[DFT-r2SCAN] La2AlSi in Pmc21: E_form = -0.65 eV per atom
[MS1] UNI in P4/nmm, 2D sheet, 1 layer (remark: doubtful: it includes the strain energy of another functional's geometry): E_form = -1.21 eV per atom
[SevenNet-0 (machine-learned potential)] ruthenium diselenide in C2/m (remark: doubtful: it includes the strain energy of another functional's geometry): E_form = -0.33 eV per atom [observed: RuSe2 (Pa-3): formation enthalpy -175.3 kJ/mol (298.15 K, weighted average of second- and third-law evaluations, selenium vapour pressure)]
[DFT-HSE06] MgSc6Cu5 in Cmmm (remark: doubtful: it includes the strain energy of another functional's geometry): E_form = -0.21 eV per atom
[DFT-r2SCAN] Sr2Ag6Sn in P-3m1: E_form = -0.25 eV per atom
[DFT (LDA)] YInI6 in C2, 2D sheet, 1 layer (remark: doubtful: it includes the strain energy of another functional's geometry): E_form = -1.32 eV per atom
[DFT-r2SCAN] Nb4W2Co8CuAg in Fmmm: E_form = 0.20 eV per atom
[DFT-r2SCAN] MgZrCo in Cmcm: E_form = -0.13 eV per atom